{"compound": "Ba2SrCr2O8", "space_group": "R3m", "system": "neutral Cr vacancy (site 1 of 2), 26-atom cell, from the pure elements", "method": "r2SCAN+rVV10", "formation enthalpy [eV]": 11.7}
{"compound": "Zr3Ta2AlC2", "space_group": "P3m1", "system": "neutral Zr vacancy (site 2 of 3), 32-atom cell, from the pure elements", "method": "r2SCAN+rVV10+SOC", "formation enthalpy [eV]": 5.7}